Calculated properties

Within DFT (PBEsol), N at the Σ7 twist grain boundary on the (111) plane of fcc Cu (1.16 nm² per solute atom) (remark: only its sign in r2SCAN was checked against measurements) is found to have a Rice-Wang change in the work of separation per solute atom (negative if embrittling) (solute at its most stable site on either fracture surface) of -0.06 eV. In at the bcc Mo Σ11 (113)[1-10] symmetric tilt boundary (0.99 nm² per solute atom) was studied in r2SCAN meta-GGA (remark: only its sign was checked against measurements), where its Rice-Wang change in the work of separation per solute atom (negative if embrittling) (solute at its most stable site on either fracture surface) equals -1.09 eV and its change in the work of separation per area (solute at its most stable site on either fracture surface) equals -0.18 J/m².